DFT results

| Compound | Case | Functional | Remark | Average N–cation bond length for N coordinated by 4 cations in the film interior [angstrom] | Film-interior average Bader charge of nitrogen bonded to 4 cations [e] |
|---|---|---|---|---|---|
| vacuum-separated Hf₀.₅Zr₀.₅O₂ (011) slab containing 8 cation layers and constructed from the monoclinic structure (space group P21/c) | Hf and Zr ordered on alternate planes, each surface having 1 × (2 N in place of 3 O) per 38 Å² | r2SCAN+rVV10 | not checked against measurements | 2.12 | -1.63 |